{"formula": "dissociation of adsorbed CH₂CHO into adsorbed CH₂CO and H on Ir(111)", "xc": "rev-vdW-DF2", "carbon-hydrogen distance in the activated complex (bond being broken) [angstrom]": 1.41, "magnitude of the imaginary frequency at the transition state in the rigid-slab approximation [cm-1]": 531, "total net Bader charge of the adsorbed species in the TS geometry [e]": -0.36, "ΔZPE‡ (forward) [eV]": -0.11}
{"formula": "CHC(O)O + O → CC(O)O + OH reaction with all species adsorbed on Mo(110)", "xc": "rev-vdW-DF2", "carbon-hydrogen distance in the activated complex (bond being broken) [angstrom]": 1.51, "H–O distance in the transition state, forming bond [angstrom]": 1.21, "magnitude of the imaginary frequency at the transition state in the rigid-slab approximation [cm-1]": 1415, "total net Bader charge of the adsorbed species in the TS geometry [e]": -2.54, "ΔZPE‡ (forward) [eV]": -0.11}
{"formula": "the reaction Rh(cod)(Cp)* → Rh(cyclo[CH2CH2CHCHCH2CHCHCH])(Cp)* + H* on Rh(111) precovered with 5.7 NH per nm²", "case": "1.57 nm² cell, cod: 1,5-cyclooctadiene", "xc": "rev-vdW-DF2", "carbon-hydrogen distance in the activated complex (bond being broken) [angstrom]": 1.55, "magnitude of the imaginary frequency at the transition state in the rigid-slab approximation [cm-1]": 883, "total net Bader charge of the adsorbed species in the TS geometry [e]": -0.05, "ΔZPE‡ (forward) [eV]": -0.22}
{"formula": "the reaction CH3C* + O* → CH2C* + OH* on Ru(10-11)", "xc": "rev-vdW-DF2", "carbon-hydrogen distance in the activated complex (bond being broken) [angstrom]": 1.58, "H–O distance in the transition state, forming bond [angstrom]": 1.14, "magnitude of the imaginary frequency at the transition state in the rigid-slab approximation [cm-1]": 1152, "total net Bader charge of the adsorbed species in the TS geometry [e]": -1.17, "ΔZPE‡ (forward) [eV]": -0.16}
{"formula": "dissociation of adsorbed CHCHC into adsorbed CCHC and H on Ni(111)", "xc": "rev-vdW-DF2", "carbon-hydrogen distance in the activated complex (bond being broken) [angstrom]": 1.79, "magnitude of the imaginary frequency at the transition state in the rigid-slab approximation [cm-1]": 730, "total net Bader charge of the adsorbed species in the TS geometry [e]": -0.80, "ΔZPE‡ (forward) [eV]": -0.13}
{"formula": "the reaction (Cp)* + O* → cyclo[CCHCHCHCH]* + OH* on Co(0001)", "xc": "rev-vdW-DF2", "carbon-hydrogen distance in the activated complex (bond being broken) [angstrom]": 1.54, "H–O distance in the transition state, forming bond [angstrom]": 1.16, "magnitude of the imaginary frequency at the transition state in the rigid-slab approximation [cm-1]": 1122, "total net Bader charge of the adsorbed species in the TS geometry [e]": -1.30, "ΔZPE‡ (forward) [eV]": -0.15}
{"formula": "the reaction CH3C(CH2)OH* → CH3C(CH)OH* + H* on Co/Si-terminated CoSi2(110)", "xc": "rev-vdW-DF2", "carbon-hydrogen distance in the activated complex (bond being broken) [angstrom]": 1.59, "magnitude of the imaginary frequency at the transition state in the rigid-slab approximation [cm-1]": 745, "total net Bader charge of the adsorbed species in the TS geometry [e]": -0.35, "ΔZPE‡ (forward) [eV]": -0.13}
{"formula": "the reaction cyclo[CH2CH2CHCHCH]* → CpH* + H* on Pt(111)", "xc": "rev-vdW-DF2", "carbon-hydrogen distance in the activated complex (bond being broken) [angstrom]": 1.41, "magnitude of the imaginary frequency at the transition state in the rigid-slab approximation [cm-1]": 810, "total net Bader charge of the adsorbed species in the TS geometry [e]": 0.20, "ΔZPE‡ (forward) [eV]": -0.18}
{"formula": "dissociation of adsorbed CH₃O into adsorbed HCHO and adsorbed H on the Ru/Si-terminated (110) surface of CsCl-type RuSi", "xc": "rev-vdW-DF2", "carbon-hydrogen distance in the activated complex (bond being broken) [angstrom]": 1.69, "magnitude of the imaginary frequency at the transition state in the rigid-slab approximation [cm-1]": 740, "total net Bader charge of the adsorbed species in the TS geometry [e]": -0.90, "ΔZPE‡ (forward) [eV]": -0.15}